First-principles data

[r²SCAN] ordered Au2Si0.5Ge0.5O3 (space group No. 1) (remark: doubtful: two programs disagree under PBEsol): formation energy = -1.00 eV per atom
[HSE] Cd4S3Se (space group Cm): formation energy = -0.74 eV per atom
[GGA-PBEsol] In2ZrF6 (space group No. 12) (remark: doubtful: it relaxed to a cell whose proportions differ from the given one's by over 8%): formation energy = -2.80 eV per atom
[r²SCAN-L] ZrIr2Zn (space group No. 225) (remark: doubtful: it includes the strain energy of another functional's geometry): formation energy = -0.71 eV per atom
[PET-OMat-S+D3(BJ) (machine-learned potential)] SbSe2 (space group No. 12): formation energy = -0.22 eV per atom
[mBEEF] MgZn4Se4Te (space group Cm) (remark: doubtful: it includes the strain energy of another functional's geometry): formation energy = -0.82 eV per atom
[r²SCAN] Ta3Nb4C2N5 (space group No. 156): formation energy = -1.06 eV per atom
[SevenNet-0 (machine-learned potential)] LaY2Ni4Zn2 (space group C2/m): formation energy = -0.44 eV per atom